Computed values

At the DFT (r2SCAN) level, Hf3Zr3C (P1) shows a mean distance from Zr to its nearest neighbour of 2.287 Å.